r²SCAN+rVV10 predicts that the reaction O-H* + B(OEt)3 → O-B(OEt)2* + EtOH (first ligand exchange) on hydroxylated Al₂O₃(0001) of the α phase, with 15.3 bridging OH groups per nm² (1.37 nm² supercell) has a calculated thin-slab band gap with surface states for the starting surface of 4.97 eV, a calculated transition-state bandgap of the thin slab with surface states included of 5.11 eV and a calculated gap between the highest occupied and lowest unoccupied levels of the reacted thin slab (surface states included, any gaseous product removed) of 4.81 eV. r²SCAN+rVV10 gives an antiparallel CdI₂-type bilayer of ZnI₂ shearing from AbC AcB into AbC BaC stacking (stacking notation starts at the bottom, capitals mark anions) (remark: this method missed its lab check; rough, as the fitted sliding curve is poor) a shear soliton width (Frenkel-Kontorova model) of 2.94 nm. DFT (r2SCAN) gives the Co-F pair (Co on Cu's site and F on Cu's site) in Cu [Fm-3m] (108-site supercell, 2.09 Å apart, on lattice sites 2.53 Å apart, sharing 4 host neighbours) an excess relaxation volume of the pair over the two separated defects combined of 0.2 Å3, a maximum host-atom displacement of 0.07 Å, a q_Bader(Co) of 0.33 e, a shortest Co-Cu interatomic distance of 2.51 Å, a Co off-site displacement of 0.02 Å and a q_Bader(F) of -0.75 e. ωB97X-D3(BJ) gives the product complex of the gas-phase abstraction WOCl4 + GeH3 → WOCl3 + GeH3Cl (doublet) a W-Cl bond length (bond that breaks during the reaction) of 2.58 Å, a Mayer bond order (MBO) of the W–Cl bond cleaved during the reaction of 0.40, a Ge–Cl distance (bond formed in the reaction) of 2.22 Å and a Ge-Cl MBO (bond formed on reaction) of 0.79. harmonic transition-state theory on r²SCAN+rVV10//rev-vdW-DF2 predicts that the decomposition of MoF₂* into MoF* and F* over the Mo/Si-terminated (110) facet of MoSi₂ in its tetragonal phase (remark: the same calculation in rev-vdW-DF2 missed its lab check on barriers) has a 200 °C forward rate constant, log10(k/s⁻¹) of 2.1, a 300 °C forward rate constant, log10(k/s⁻¹) of 4.0, a 400 °C forward rate constant, log10(k/s⁻¹) of 5.3 and a log10 of the reverse rate coefficient in s⁻¹ per surface site at 300 °C, for unit coverages of the reacting species of 8.4. harmonic transition-state theory on RPBE//rev-vdW-DF2 gives the bond-breaking step that turns adsorbed SiCl₂OCH(CH₃)₂ into adsorbed SiClOCH(CH₃)₂ plus chlorine adatom on Si/Ti-terminated Ti₅Si₃(0001) (remark: the program warned about an electronic state; further bonds break past the saddle) a 200 °C forward rate constant, log10(k/s⁻¹) of 5.1, a 300 °C forward rate constant, log10(k/s⁻¹) of 6.5, a 400 °C forward rate constant, log10(k/s⁻¹) of 7.5 and a log10 of the reverse rate coefficient in s⁻¹ per surface site at 300 °C, for unit coverages of the reacting species of -3.4. RPBE//rev-vdW-DF2 gives CH₃CHOH adsorbed on (110)-oriented molybdenum after prior adsorption of 2.3 C₅H₅ groups per nm² (surface cell area 1.75 nm²) (remark: the same calculation in rev-vdW-DF2 missed its lab check on clean surfaces; the clean surface's cell may differ in width) a weakening of adsorption relative to the clean surface (positive if weaker) of 0.54 eV. DFT (r2SCAN) gives an In atom (bonded to 6 O; 3.77 Å from the defect) at an O vacancy (charge +2; the missing O was bonded to 1 In, 1 Ga and 1 Zn; nearest metals Zn at 1.8 Å, Ga at 2.0 Å, In at 2.6 Å, In at 3.3 Å and In at 3.4 Å) in amorphous In-Ga-Zn-O (In:Ga:Zn = 3:1:2) (remark: not checked against measurements; a learned potential made the glass; the structure isn't a minimum in HSE06; without the cell's charged background, about 0.2 eV higher per unit of positive charge; with the core hole its sign may differ) an initial-state chemical shift of the In 1s binding energy from its mean in the defect-free film of 0.08 eV and an In 1s binding energy shift without final-state effects, relative to the same atom in the absence of the defect of 0.31 eV. hybrid DFT (HSE06) gives the Ag(Al) defect in Al7 Ga1 N8 [Cm] (ordered compound, not a random alloy, Wyckoff site 2a, 4 × N at d_avg = 1.90 Å) a shortest Ag–N separation, defect charge -2 of 2.23 Å and a Δr(Ag) from the lattice site, q = -2 of 0.12 Å. r²SCAN+rVV10//rev-vdW-DF2 predicts that Hf(CH₂)* on Si-terminated HfSi(210) (cell axes b < c < a) (remark: the same calculation in rev-vdW-DF2 missed its lab check) has an E_form (ref. Hf(s), CH₄(g), H₂(g)) of 1.82 eV. harmonic transition-state theory on rev-vdW-DF2 predicts that the reaction cyclo[CH2CH2CH2CH2CH2CH]* → cyclo[CH2CH2CH2CH2CHCH]* + H* on Si/Ti-terminated C54-TiSi2(131) (axes a < b < c) (remark: this method missed its lab check on barriers) has a 200 °C forward rate constant, log10(k/s⁻¹) of 6.9, a 300 °C forward rate constant, log10(k/s⁻¹) of 8.1, a 400 °C forward rate constant, log10(k/s⁻¹) of 9.0 and a log10 of the reverse rate coefficient in s⁻¹ per surface site at 300 °C, for unit coverages of the reacting species of 10.3. DD-r²SCAN predicts that a nearest-neighbor Sn(C)–Hᵢ pair in diamond (C) (net spin moment: 0 μB for charge +1, 1 μB for charge 0) (remark: the pair isn't bound at some charges; such values missed their lab check) has an energy released on relaxing charge state +1 from the equilibrium geometry of charge state 0 to its own of 1.65 eV and an energy released on relaxing charge state 0 from the equilibrium geometry of charge state +1 to its own of 0.85 eV.